compound; symmetry; theory; result
Au2SbSe3; P-1; r²SCAN+rVV10; formation energy -0.11 eV atom⁻¹
TiY2N2; C2; r²SCAN; volume 15.6 Å^3/atom